Task: estimate the r2SCAN meta-GGA result for ilmenite NaSbO3 (11-20) (8.0 Å thick film).
Answer: surface energy σ 1.28 J m⁻²

Q: What does DFT-LDA give for FeB-type TiB (001) (4.5 Å thick film)?
A: The surface energy σ is 3.48 J m⁻².

Q: What does non-SCC DFTB (tight binding) give for the (100) surface of stishovite (SiO2) (P42/mnm) (10.5 Å film)?
A: The surface energy σ is 0.88 J m⁻².
As measured, SiO2 (phase not stated) has a mean surface energy of 0.287 J/m² (surface free energy in vacuo).

Q: What does DFT (PBE) give for the (10-10) surface of PtCdAl2 (P-3m1) (10.7 Å film) (remark: doubtful: it includes the strain energy of another functional's geometry)?
A: The surface energy σ is 1.05 J m⁻².

Q: What does DFT (PBE) give for rhombohedral AlNbN2 (11-20) (R-3m) (7.2 Å thick film) (remark: doubtful: it includes the strain energy of another functional's geometry)?
A: The surface energy σ is 2.72 J m⁻².

Q: What does DFT (PBEsol) give for orthorhombic AgCuS (100) (Cmcm) (7.8 Å thick film)?
A: The surface energy σ is 0.30 J m⁻².

Task: estimate the MACE-MPA-0 (machine-learned potential) result for orthorhombic Pt5NiGe3Si (010) (Amm2) (5.2 Å thick film).
Answer: surface energy σ 1.12 J m⁻²

Task: estimate the DFT-LDA result for tetragonal LaRu2P2 (101) (I4/mmm) (7.5 Å thick film) (remark: doubtful: it includes the strain energy of another functional's geometry).
Answer: surface energy σ 1.87 J m⁻²

Task: estimate the PBEsol+D3(BJ) result for rhombohedral MgZnSe2 (11-20) (R3m) (8.2 Å thick film) (remark: doubtful: it includes the strain energy of another functional's geometry).
Answer: surface energy σ 0.66 J m⁻²

Task: estimate the DFT (PBE) result for the (100) surface of Ga2AlAs3 (Imm2) (6.0 Å film) (remark: doubtful: it includes the strain energy of another functional's geometry).
Answer: surface energy σ 0.65 J m⁻²

Task: estimate the DFT (PBEsol) result for monoclinic Ba2CaB2O6 (100) (C2/m) (8.4 Å thick film).
Answer: surface energy σ 0.85 J m⁻²

Q: What does PET-MAD-S 1.6 (machine-learned potential) give for hexagonal WN (11-20) (P6_3mc) (5.8 Å thick film)?
A: The surface energy σ is 1.40 J m⁻².

Q: What does DFT (PBE) give for orthorhombic Ta2O5 (110) (Cmmm) (11.1 Å thick film) (remark: doubtful: it includes the strain energy of another functional's geometry)?
A: The surface energy σ is 0.59 J m⁻².

Task: estimate the DFT (PBEsol) result for the (010) surface of orthorhombic NiGe (Pnma) (5.2 Å film).
Answer: surface energy σ 1.67 J m⁻²

Task: estimate the PET-OMat-S (machine-learned potential) result for trigonal CrHf2CN2 (11-20) (P3m1) (7.9 Å thick film).
Answer: surface energy σ 2.55 J m⁻²

Q: What does MACE-MPA-0 (machine-learned potential) give for the (110) surface of B2 ScRu (Pm-3m) (6.8 Å film)?
A: The surface energy σ is 1.88 J m⁻².